Computed values

ThTiB$_4$ [No. 65]
functional: PET-MAD-S 1.6 (machine-learned potential)
Hill-averaged shear modulus G$_H$: 160.9 GPa
polycrystalline Young's modulus (Hill): 371.5 GPa
Poisson's ratio (Hill): 0.155
longitudinal sound speed in the polycrystalline material: 7.030 km/s
shear sound speed (polycrystalline): 4.494 km/s
Θ$_D$ (elastic): 656.6 K

W$_2$Ta [No. 164]
functional: GGA-PBE
atomic volume: 17 Å³/atom

InPS$_4$ [No. 82], (001)-plane biaxial strain: +1%
functional: GGA-PBE
unit cell dimension a: 5.907 Å
c: 9.050 Å
density ρ: 2.882 g/cm3
⟨d$_{NN}$⟩: 2.138 Å
shortest center-to-vertex distance in the S coordination polyhedron: 2.060 Å
first-shell S bond distance (max.): 2.060 Å
observed: unstrained InPS4 (tetragonal, I-4): a = 5.6 Å, density 3.177 g/cm³ (calculated from X-ray cell)

Tl2As2SnS6 [P-3], +2.4% biaxial strain in the (0001) plane
functional: PET-OMAD-S (machine-learned potential)
E$_{strain}$: 8.116 meV atom⁻¹
mean in-plane stress (negative in compression): 2.119 GPa

Fe$_4$Co$_5$Ni [No. 123], uniaxial strain ∥ [100]: +3%, transverse dimensions constant
functional: PET-OMat-S (machine-learned potential)
E$_{strain}$: 6.491 meV atom⁻¹
axial stress under uniaxial loading (tensile positive): 5.947 GPa

MnCo$_7$ [No. 123], (001)-plane biaxial strain: +2.4%
functional: GGA-PBEsol
atomic volume: 11 Å³/atom

IrAg [R-3m]
functional: GGA-PBE
magnetization M: 0.2 μ_B/atom

Heusler Ni$_2$ZnGe, at 1.5 GPa
functional: GGA-PBE
remark: without LO-TO splitting
highest-frequency Γ mode without LO–TO splitting: 209 1/cm

MgZr$_4$O$_8$ [No. 166]
functional: MACE-MPA-0 (machine-learned potential)
frequency of the lowest Γ-point optical mode (negative values denote imaginary frequencies): -64.57 1/cm

SrSnO$_3$ [No. 74], (001)-plane biaxial strain: -4.5%
functional: revPBE+D3
frequency of the lowest Γ-point optical mode (negative values denote imaginary frequencies): 95.42 1/cm

TiSiC$_2$ [No. 156]
functional: MACE-MPA-0+D3(BJ) (machine-learned potential)
remark: without LO-TO splitting
highest-frequency Γ mode without LO–TO splitting: 662 1/cm

CaCu2O2 [I41/amd], +0.8% uniaxial strain along [110]
functional: GGA-PBE
E$_{strain}$: -0.027 meV atom⁻¹